| compound | system | functional | remark | C 1s core ionization energy (relative to the vacuum level of the surface with no adsorbate, calibrated using one experimental peak) [eV] |
|---|---|---|---|---|
| non-crystalline SiO2 carrying 4.1 OH per nm² of surface | C atom (in C12H31MoN4; bonded to 3 H and C; one of 6 alike) of reacted Mo(NtBu)2(NMe2)2 (turned into C12H31MoN4 (with H from the slab, on O)), adsorbate coverage of 0.34 per nm² | HSE06 ΔSCF on r²SCAN+rVV10 geometries | its lab check passed, but had no case like this; one small patch, and a learned potential made the glass; the surface is metastable, as it has a lower form; other products may be lower | 289.88 |